Simulation summary

compound & case & theory & remark & result \\
\hline
amorphous indium zinc oxide with an atomic In:Zn ratio of 1:5 & Zn atom (bonded to 4 O; to 5 O without the defect; 3.19 Å from the defect) at an O vacancy (charge 0; the missing O was bonded to 1 In and 3 Zn; nearest metals Zn at 1.7 Å, In at 1.8 Å, Zn at 2.1 Å, Zn at 2.2 Å and Zn at 3.2 Å) & LAK on r2SCAN geometries & such values missed their lab check; a learned potential made the glass; includes a lasting rearrangement of the glass & C_Q(⁶⁷Zn) 48.1 MHz \\
amorphous In-Ga-Zn-O (In:Ga:Zn = 1:1:2) & Zn atom (bonded to 4 O; to 5 O without the defect; 2.95 Å from the defect) at interstitial H (charge -1; as H on metal; nearest metals Ga at 1.7 Å, In at 1.9 Å, Zn at 2.8 Å, Zn at 2.9 Å and Zn at 3.2 Å) & HSE06 on r2SCAN geometries & such values missed their lab check; a learned potential made the glass; usually not the lowest form at this charge & C_Q(⁶⁷Zn) 31.4 MHz \\
amorphous In-Ga-Zn oxide (In:Ga:Zn = 1:3:6) & Zn atom (bonded to 4 O at 1.94 to 2.05 Å) (the higher in coupling of 2 such), defect-free, quenched sample 7 & LAK on r2SCAN geometries & such values missed their lab check; a learned potential made the glass & C_Q(⁶⁷Zn) 11.4 MHz \\
amorphous indium zinc oxide with an atomic In:Zn ratio of 1:1 & Zn atom (neighbours O at 1.93, 1.94 and 1.97 Å; H at 1.67 Å; nearest metal Zn at 2.72 Å; 1.67 Å from the defect) at an O vacancy holding two H (charge 0; as two H on metals; the missing O was bonded to 3 In; nearest metals In at 1.9 Å, In at 2.3 Å, In at 2.4 Å, Zn at 3.2 Å and Zn at 3.3 Å) & LAK on r2SCAN geometries & such values missed their lab check; a learned potential made the glass; includes a lasting rearrangement of the glass & C_Q(⁶⁷Zn) -10.0 MHz; electric field gradient asymmetry parameter 0.57 \\
amorphous gallium zinc oxide with an atomic Ga:Zn ratio of 1:1 & Zn atom (bonded to 3 O; to 4 O without the defect; 3.99 Å from the defect) at an O vacancy (charge +2; the missing O was bonded to 2 Ga and 1 Zn; nearest metals Ga at 1.7 Å, Ga at 2.0 Å, Zn at 2.3 Å, Ga at 2.6 Å and Ga at 2.7 Å) & HSE06 on r2SCAN geometries & such values missed their lab check; a learned potential made the glass & C_Q(⁶⁷Zn) 47.7 MHz \\
amorphous gallium zinc oxide with an atomic Ga:Zn ratio of 1:5 & Zn atom (bonded to 4 O; 3.46 Å from the defect) at interstitial H (charge -1; as a hydroxyl; nearest metals Ga at 2.4 Å, Zn at 2.6 Å, Zn at 2.7 Å, Zn at 2.8 Å and Zn at 2.8 Å) & LAK on r2SCAN geometries & such values missed their lab check; a learned potential made the glass; metals trap two of the electrons, and in HSE06 such forms are almost never as stable as charge +1; includes a lasting rearrangement of the glass & C_Q(⁶⁷Zn) -17.8 MHz \\
amorphous In-Ga-Zn-O (In:Ga:Zn = 1:3:2) & Zn atom (bonded to 5 O at 1.94 to 2.20 Å), defect-free, melt-quenched sample 8 & r2SCAN with semicore states & such values missed their lab check; a learned potential made the glass & C_Q(⁶⁷Zn) 14.1 MHz \\
amorphous In-Ga-Zn-O (In:Ga:Zn = 1:1:4) & Zn atom (bonded to 5 O; to 4 O without the defect; 2.51 Å from the defect) at interstitial H (charge +1; as a hydroxyl; nearest metals Zn at 2.4 Å, Zn at 2.5 Å, Zn at 2.5 Å, Zn at 2.7 Å and In at 3.2 Å) & LAK on r2SCAN geometries & such values missed their lab check; a learned potential made the glass; the sign means little, as η is near 1 & C_Q(⁶⁷Zn) 17.9 MHz \\
amorphous indium zinc oxide with an atomic In:Zn ratio of 2:1 & Zn atom (bonded to 3 O and 1 H; to 4 O without the defect; 1.75 Å from the defect) at two interstitial H from a split H2 (charge 0; as one H on metal and a hydroxyl; the metals nearest to either H are Zn at 1.6 Å, Zn at 1.7 Å, In at 2.6 Å, Zn at 2.6 Å and In at 2.6 Å) & LAK on r2SCAN geometries & such values missed their lab check; a learned potential made the glass; the sign means little, as η is near 1 & C_Q(⁶⁷Zn) -15.4 MHz \\
amorphous In-Zn oxide (In:Zn = 1:3) & Zn atom (bonded to 4 O at 1.89 to 2.10 Å), defect-free, quenched sample 6 & r2SCAN with semicore states & such values missed their lab check; a learned potential made the glass & C_Q(⁶⁷Zn) -28.1 MHz \\
amorphous In-Ga-Zn-O (In:Ga:Zn = 5:1:6) & Zn atom (bonded to 4 O; 3.64 Å from the defect) at an O vacancy with one H 2.5 Å away (charge -1; as H on metal; the missing O was bonded to 2 In and 2 Zn; the metals nearest to the vacant site are In at 1.6 Å, In at 1.9 Å, In at 2.5 Å, Zn at 2.5 Å and Zn at 2.8 Å) & r2SCAN & such values missed their lab check; a learned potential made the glass; it may ionize in a larger cell; metals trap two of the electrons, and in HSE06 such forms are almost never as stable as charge +1; includes a lasting rearrangement of the glass & C_Q(⁶⁷Zn) 14.0 MHz; electric field gradient asymmetry parameter 0.61 \\
amorphous In-Ga-Zn oxide (In:Ga:Zn = 4:2:3) & Zn atom (bonded to 4 O; 3.22 Å from the defect) at an O vacancy (charge +2; the missing O was bonded to 4 In; nearest metals In at 2.3 Å, In at 2.5 Å, In at 2.6 Å, Zn at 3.2 Å and In at 3.4 Å) & LAK on r2SCAN geometries & such values missed their lab check; a learned potential made the glass & C_Q(⁶⁷Zn) -31.6 MHz \\
amorphous indium zinc oxide with an atomic In:Zn ratio of 5:1 & Zn atom (bonded to 4 O at 1.84 to 2.05 Å), defect-free, melt-quenched sample 4 & r2SCAN with semicore states & such values missed their lab check; a learned potential made the glass & C_Q(⁶⁷Zn) -25.9 MHz \\
amorphous gallium zinc oxide with an atomic Ga:Zn ratio of 1:2 & Zn atom (bonded to 4 O; to 5 O without the defect; 2.71 Å from the defect) at interstitial H (charge +1; as a hydroxyl; nearest metals Ga at 2.3 Å, Zn at 2.4 Å, Ga at 2.4 Å, Ga at 2.6 Å and Zn at 2.7 Å) & HSE06 on r2SCAN geometries & such values missed their lab check; a learned potential made the glass & C_Q(⁶⁷Zn) 18.8 MHz \\
amorphous In-Ga-Zn oxide (In:Ga:Zn = 5:1:3) & Zn atom (neighbours O at 1.94, 1.95 and 1.97 Å; H at 1.66 Å; nearest metal Zn at 2.77 Å; 1.66 Å from the defect) at an O vacancy holding two H (charge 0; as two H on metals; the missing O was bonded to 2 In and 2 Zn; nearest metals In at 2.1 Å, Zn at 2.3 Å, In at 2.4 Å, Zn at 2.6 Å and Zn at 3.7 Å) & LAK on r2SCAN geometries & such values missed their lab check; a learned potential made the glass & C_Q(⁶⁷Zn) 24.7 MHz; electric field gradient asymmetry parameter 0.46 \\
amorphous In-Ga-Zn-O (In:Ga:Zn = 2:1:3) & Zn atom (bonded to 4 O at 1.92 to 2.32 Å), defect-free, melt-quenched sample 6 & r2SCAN with semicore states & such values missed their lab check; a learned potential made the glass & C_Q(⁶⁷Zn) 36.0 MHz \\
amorphous indium zinc oxide with an atomic In:Zn ratio of 1:2 & Zn atom (bonded to 4 O; 3.00 Å from the defect) at interstitial H (charge +1; as a hydroxyl; nearest metals Zn at 2.4 Å, Zn at 2.5 Å, Zn at 2.6 Å, In at 2.7 Å and Zn at 3.0 Å) & HSE06 on r2SCAN geometries & such values missed their lab check; a learned potential made the glass & C_Q(⁶⁷Zn) 24.8 MHz \\
non-crystalline InGaZnO4 formed by cooling at 3 kelvin per picosecond & Zn atom (bonded to 4 O at 1.92 to 2.07 Å), defect-free, melt-quenched sample 6 & r2SCAN with semicore states & such values missed their lab check; a learned potential made the glass & C_Q(⁶⁷Zn) 21.9 MHz \\
amorphous In-Ga-Zn-O (In:Ga:Zn = 1:4:1) & Zn atom (neighbours O at 1.91, 1.96 and 2.04 Å; H at 1.72 Å; nearest metal Zn at 2.76 Å; 1.72 Å from the defect) at an O vacancy holding two H (charge 0; as two H on metals; the missing O was bonded to 1 In, 1 Ga and 2 Zn; nearest metals Zn at 1.9 Å, Zn at 2.0 Å, In at 2.2 Å, Ga at 2.3 Å and Ga at 3.6 Å) & LAK on r2SCAN geometries & such values missed their lab check; a learned potential made the glass; includes a lasting rearrangement of the glass & C_Q(⁶⁷Zn) -21.2 MHz; electric field gradient asymmetry parameter 0.80 \\
amorphous In-Ga-Zn-O (In:Ga:Zn = 3:2:1) & Zn atom (bonded to 5 O at 1.96 to 2.47 Å), defect-free, melt-quenched sample 4 & LAK on r2SCAN geometries & such values missed their lab check; a learned potential made the glass & C_Q(⁶⁷Zn) 12.8 MHz \\
amorphous In-Ga-Zn oxide (In:Ga:Zn = 3:1:2) & Zn atom (bonded to 4 O; 2.72 Å from the defect) at an O vacancy (charge 0; the missing O was bonded to 2 In, 1 Ga and 1 Zn; nearest metals In at 1.7 Å, Ga at 1.8 Å, In at 2.7 Å, Zn at 2.7 Å and Ga at 3.6 Å) & HSE06 on r2SCAN geometries & such values missed their lab check; a learned potential made the glass & C_Q(⁶⁷Zn) -24.1 MHz \\